Computed values

bare Ru(0001) surface, HfCl4 adsorbed on a full inhibitor layer of methanesulfonic acid (bound by MeSO3H → CH3SO3* + ½ H2; 5.7 per nm²), simulation cell cross-section 1.57 nm² by optB88-vdW//r2SCAN+rVV10 (remark: not checked against measurements) => molecular adsorption energy (negative if bound) -1.63 eV
amorphous Si₃N₄ film surface with NH₂ and NH site densities of 4.3 and 4.3 nm⁻², respectively, (1-ethyl-1,4-cyclohexadiene)(ethylbenzene)ruthenium adsorbed on a full inhibitor layer of acetic acid (bound by AcOH + NH2* → C2H3O2* + NH3; 4.3 per nm²), less one molecule per cell,, simulation cell cross-section 1.16 nm² by rev-vdW-DF2//r2SCAN+rVV10 (remark: not checked against measurements; crowded by its periodic images; one patch of a glass that a learned potential made; the slab has a lower form) => molecular adsorption energy (negative if bound) -0.87 eV
amorphous SiO₂ surface with an OH density of 4.1 nm⁻², bis(cyclopentadienyl)ruthenium adsorbed on a full inhibitor layer of bis(dimethylamino)dimethylsilane (bound by SiMe2(NMe2)2 + H* → SiC4H12N* + C2H7N; 2.1 per nm²), simulation cell cross-section 1.45 nm² by rev-vdW-DF2//r2SCAN+rVV10 (remark: not checked against measurements; one patch of a glass that a learned potential made; the slab has a lower form) => molecular adsorption energy (negative if bound) -0.69 eV
amorphous Al2O3 with 7.2 OH per nm², H2 adsorbed on a full inhibitor layer of methanesulfonic acid (bound by MeSO3H + OH* → CH3SO3* + H2O; 3.6 per nm²), 1.11 nm² cell by optB88-vdW//r2SCAN+rVV10 (remark: r2SCAN+rVV10 missed its lab check on layers' densities and losses; one patch of a glass that a learned potential made; the reference surface relaxed to a lower form; the slab has a lower form) => molecular adsorption energy (negative if bound) -0.10 eV
bare TiN(100), tricarbonyl(cycloheptatriene)molybdenum adsorbed, 1.16 nm² cell by rev-vdW-DF2//r2SCAN+rVV10 (remark: not checked against measurements; the adsorbed molecule has a nearly broken bond) => molecular adsorption energy (negative if bound) -1.86 eV
bare W(110), tricarbonyl(trimethylenemethane)ruthenium adsorbed on a full inhibitor layer of acetylacetone (enol) (bound by Hacac → C5H7O2* + ½ H2; 2.7 per nm²), 1.48 nm² cell by rev-vdW-DF2//r2SCAN+rVV10 (remark: not checked against measurements) => molecular adsorption energy (negative if bound) -0.40 eV
bare Mo(110) surface, dicarbonyl(methylcyclopentadienyl)(nitrosyl)molybdenum adsorbed on a full inhibitor layer of acetylacetone (enol) (bound by Hacac → C5H7O2* + ½ H2; 3.3 per nm²), less one molecule per cell,, simulation cell cross-section 1.54 nm² by rev-vdW-DF2//r2SCAN+rVV10 (remark: not checked against measurements) => molecular adsorption energy (negative if bound) -0.69 eV